{"formula": "Sc6Hf3C8", "sg": "P-31m", "case": "He_i center", "xc": "DFT-r2SCAN", "remark": "in a cell of 17 atoms", "binding energy of one added He atom [eV]": -0.56, "volume that one added He atom takes up [Å³]": 1.5}
{"formula": "KLu2Sc3Ir4Au2", "sg": "P4/mmm", "xc": "DFT-PBEsol", "mean surface energy of the equilibrium shape [J/m²]": 0.58, "share of the equilibrium shape on its main form of face [%]": 72, "flatness of the equilibrium shape": 4.86, "elongation of the equilibrium shape": 1, "sphericity of the equilibrium shape": 0.61, "formation energy of a 5 nm particle [eV per atom]": -0.670}
{"formula": "Gd2W3O12 (gadolinium tungstate)", "sg": "Pbcn", "xc": "DFT-HSE06", "calculated least direct gap [eV]": 6.24}
{"formula": "WC-type zirconium monotelluride", "xc": "DFT-r2SCAN", "density [g/cm³]": 7.49, "energy above competing phases [meV/atom]": -26, "cohesive energy [eV/atom]": 5.02, "states at Fermi level [per eV per atom]": 0.12}
{"formula": "YRuSi", "sg": "P4/nmm", "case": "(001) surface", "xc": "DFT-r2SCAN", "work function [eV]": 2.65}
{"formula": "CsHfAsSe", "sg": "P21/m", "xc": "DFT-r2SCAN", "net moment [μB per atom]": 0.00}
{"formula": "Ni24Ru3OsZn4", "sg": "Cmmm", "xc": "DFT-r2SCAN", "energy of formation [eV per atom]": -0.01}
{"formula": "Li2GaRhTi2O8", "sg": "P212121", "xc": "r2SCAN+U", "density [g/cm³]": 4.74, "energy above competing phases [meV/atom]": 11}
{"formula": "InGaAs2", "sg": "I-42d", "case": "(102) surface", "xc": "r2SCAN+rVV10", "surface energy [J/m²]": 0.76}
{"formula": "Pr2CuGe6H4", "sg": "C2/m", "xc": "DFT-r2SCAN", "energy of formation [eV per atom]": -0.29}
{"formula": "Ta2FeOsAl2", "sg": "P21/m", "xc": "DFT-r2SCAN", "spin polarisation of the current, negative for the minority spin [%]": 10, "lowest plasma frequency of any direction [eV]": 2.67, "highest plasma frequency of any direction [eV]": 3.66, "resistivity times mean free path [10⁻¹⁶ Ω m²]": 17.6, "resistivity times mean free path, along the best axis [10⁻¹⁶ Ω m²]": 12.9, "resistivity times mean free path, along the worst axis [10⁻¹⁶ Ω m²]": 22.1}
{"formula": "La2BC", "sg": "P21/m", "xc": "DFT-r2SCAN", "remark": "the magnetic order is undecided", "largest atomic moment [μB]": 0.03, "magnetisation [T]": 0.03, "size of the spin polarisation at Fermi level [%]": 13}
{"formula": "Bi2Si3S9", "sg": "P63/m", "case": "(0001) surface", "xc": "r2SCAN+rVV10", "surface energy [J/m²]": 0.25}
{"formula": "Ba4AcIn2SnO10", "sg": "P4/mmm", "xc": "DFT-r2SCAN", "density [g/cm³]": 6.96, "energy above competing phases [meV/atom]": 44, "cohesive energy [eV/atom]": 5.20, "states at Fermi level [per eV per atom]": 0.09}
{"formula": "Na2NdPd2", "sg": "P4/mbm", "case": "face: (0 0 1)", "xc": "r2SCAN, with faces that a learned potential relaxed and DFT didn't", "formation energy of a 5 nm particle, from slabs that a learned potential relaxed and DFT didn't [eV per atom]": -0.070}
{"formula": "Ra2SnO4", "sg": "I4/mmm", "xc": "DFT-HSE06", "calculated band gap [eV]": 3.81}
{"formula": "ZrRuBeSi", "sg": "F-43m", "xc": "DFT-PBEsol", "shear modulus [GPa]": 23, "Young's modulus [GPa]": 65}
{"formula": "Mg2SnTe4", "sg": "I-4", "case": "Ag_i center", "xc": "r2SCAN+rVV10", "volume that one added Ag atom takes up [Å³]": 29.9, "change of the cell's net moment with one Ag atom added [μB]": 0.00}
{"formula": "ZnBe2O3", "sg": "I-4m2", "xc": "HSEsol", "calculated band gap [eV]": 5.10}
{"formula": "Tc2Pt7", "sg": "C2/m", "xc": "DFT-r2SCAN", "density [g/cm³]": 19.22, "cohesive energy [eV/atom]": 5.94, "states at Fermi level [per eV per atom]": 0.997}
{"formula": "Ti2CoRu2Si", "sg": "P-3m1", "xc": "DFT-r2SCAN", "bulk modulus [GPa]": 225}
{"formula": "BeP2N4", "sg": "R-3", "case": "(10-11) surface", "xc": "r2SCAN+rVV10", "surface energy [J/m²]": 2.53}
{"formula": "Co2NbAl", "sg": "P63/mmc", "case": "(10-13) surface", "xc": "DFT-r2SCAN", "surface energy [J/m²]": 2.49}
{"formula": "ThZr2Ge2N", "sg": "Pmmn", "xc": "DFT-r2SCAN", "calculated band gap [eV]": 0.00}